First-principles data

freestanding (100)-oriented ZrO<sub>2</sub> thin film 6 cation layers thick, cut from the ferroelectric orthorhombic Pca2_1 phase, c is the polar axis, 1×2 cell, bare, 1 Zn substituting Zr plus 1 missing O per 51 Å² cell, in the film's middle layers; r²SCAN+rVV10 (remark: not checked against measurements; the doped film is only metastable); mean change on doping in the bond vectors of cation layer 1, counted from the surface, mean of both faces 0.16 angstrom; mean change on doping in the bond vectors of cation layer 2, counted from the surface, mean of both faces 0.21 angstrom; mean change on doping in the bond vectors of cation layer 3, counted from the surface, mean of both faces 0.23 angstrom
a free-standing (100) film of 6 cation layers cut from polar orthorhombic (Pca21) ZrO2, polar axis c, 1×2 cell, bare, doped with 1 Sr for Zr and 1 O vacancy per 51 Å² cell, dopants in the middle layers; r²SCAN+rVV10 (remark: not checked against measurements; the doped film is only metastable); mean change on doping in the bond vectors of cation layer 1, counted from the surface, mean of both faces 0.22 angstrom; mean change on doping in the bond vectors of cation layer 2, counted from the surface, mean of both faces 0.26 angstrom; mean change on doping in the bond vectors of cation layer 3, counted from the surface, mean of both faces 0.29 angstrom